DFT results

| crystal | symmetry | functional | remark | energy of mixing ΔE_mix (reference states: BaPd2As2 and BaPd2Bi2, both in space group P4/mmm) [meV atom⁻¹] |
|---|---|---|---|---|
| BaPd2BiAs | P4mm | SevenNet-0 (machine-learned potential) | doubtful: it relaxed to a cell whose proportions differ from the given one's by over 8% | -9.524 |